DFT (r2SCAN) predicts that the B-Cu pair (B_Si–Cu_i) in alpha-quartz silica (space group P3221, No. 154) (charge 0, C1 symmetry, local vibrational mode: the 2nd highest of 4, in a phonon gap) (remark: its lab check passed, but had no case like this) has a ν_harm of 952 1/cm and an ω_harm (defect B: ¹¹B → ¹⁰B) of 969 1/cm.
r²SCAN+rVV10 gives the band of the rock of GeH3 bonded to Si (mixed with the motion of the slab's own bonds; 2 modes per cell) at the reacting site before the step GeH3* → GeH* + H2(g) (at two bonded surface atoms (Si-GeH3 and Si-H)) on otherwise H-passivated (110) surface of Si (1.3 nm² per periodic cell) an intensity-weighted centroid of the harmonic frequencies of 481 1/cm and a harmonic frequency of the deuterated isotopologue (D replacing H) of 396 1/cm.